the reaction CH2C(CH2)O* + O* → CH2C(CH)O* + OH* on Ru(10-15)
functional: harmonic transition-state theory on r2SCAN+rVV10//rev-vdW-DF2
remark: the same calculation in rev-vdW-DF2 missed its lab check on barriers
log10 of the forward rate constant in s⁻¹ (200 °C, per site at unit coverages): -4.1
log10 of the forward rate constant in s⁻¹ (300 °C, per site at unit coverages): -1.1
log10 of the forward rate constant in s⁻¹ (400 °C, per site at unit coverages): 1.1
log10 of the backward rate constant in s⁻¹ (300 °C, per site at unit coverages): -0.7

*BHBr$_2$ → *BBr$_2$ + *H over Mo(110)
functional: harmonic transition-state theory on optB88-vdW//rev-vdW-DF2
remark: the same calculation in rev-vdW-DF2 missed its lab check on barriers; only an estimate, as no saddle converged; a reactant or product has no intact minimum; further bonds break past the saddle
log10 of the forward rate constant in s⁻¹ (200 °C): 8.5
log10 of the forward rate constant in s⁻¹ (300 °C): 9.4
log10 of the forward rate constant in s⁻¹ (400 °C): 10.1
log10 of the reaction probability per collision from the gas (300 °C): 0.0